[HSE03+SOC] HgSn₂S₃ (100) [I4/mmm], slab thickness = 7.9 Å (remark: doubtful: this k-mesh is coarse for a metal): electron affinity = 3.42 eV
[DFT (r2SCAN)] Ag₂CaSe₂ (11-20) [P-3m1], slab thickness = 4.3 Å: electron affinity = 3.41 eV
[DFT (r2SCAN)] BiLaO₃ (010) [P2₁/c], slab thickness = 9.5 Å: electron affinity = 1.83 eV
[DFT (r2SCAN)] Cd₄MgS₅ (100) [I-4m2], slab thickness = 6.2 Å: electron affinity = 3.80 eV
[DFT (r2SCAN)] Cd5S3Se2 [Cm], (010) surface, 6.3 Å film: electron affinity = 3.98 eV
[DFT (r2SCAN)] Al₄InSb₅ (100) [I-4], slab thickness = 9.8 Å: electron affinity = 4.21 eV
[DFT (LDA)] GaInPSb (11-20) [P3m1], slab thickness = 6.3 Å: electron affinity = 4.86 eV
[hybrid DFT (HSE06)] SnZrS₄, two-dimensional crystal: electron affinity = 6.11 eV
[r2SCAN+D4] In₂SrI₄ (100) [C2/m], slab thickness = 12.2 Å: electron affinity = 3.12 eV
[DFT (LDA)] Cu2SiSSe2 [Cmc21], (100) surface, 5.7 Å film: electron affinity = 3.79 eV
[DFT (r2SCAN)] SnCaBa, (001)-oriented film, around 10 angstroms thick, outermost barium swapped out for strontium: electron affinity = 2.21 eV
[DFT (LDA)] Bi2O2S [Pnnm], (100) surface, 5.7 Å film: electron affinity = 4.26 eV
[optPBE-vdW] LuKO₂ (11-20) [P6₃/mmc], slab thickness = 6.7 Å: electron affinity = 1.77 eV
[DFT (LDA)] LiCl [P42/mnm], (101) surface, 10.1 Å film: electron affinity = 2.14 eV
[DFT (r2SCAN)] SnCs₂Cl₃Br (100) [I4mm], slab thickness = 5.5 Å: electron affinity = 1.70 eV
[DFT (PBEsol)] Ge₅S₂Se₂Te (010) [Cm], slab thickness = 5.9 Å: electron affinity = 4.24 eV
[DFT (PBEsol)] NaCaP [F-43m], (110) surface, 9.5 Å film: electron affinity = 2.53 eV
[HISS] trigonal BiF₃ (0001), slab thickness = 3.6 Å: electron affinity = 4.09 eV
[DFT (r2SCAN)] Sn₂Ge₃C (100) [Imm2], slab thickness = 7.8 Å: electron affinity = 4.26 eV
[DFT (PBEsol)] MgCd3Te4 [Cm], (010) surface, 9.2 Å film: electron affinity = 3.68 eV
[DFT (r2SCAN)] TiSnS3Se [Imm2], (110) surface, 15.1 Å film: electron affinity = 5.53 eV
[DFT (PBEsol)] TaGaSrO₅ (110) [C2/c], slab thickness = 10.4 Å: electron affinity = 2.35 eV
[HSEsol] Ta₂MnF₁₂ [P-1], two-dimensional crystal, number of layers: 2: electron affinity = 3.69 eV
[hybrid DFT (HSE06)] SnGe₄Si (010) [Cm], H-capped slab of thickness 6.1 Å: electron affinity = 2.99 eV